Pt3IrEu2 (R-3m, No. 166) / mBEEF (remark: doubtful: it includes the strain energy of another functional's geometry) / mixing energy relative to EuPt2 and EuIr2 in the Fd-3m structure: 10.71 meV atom⁻¹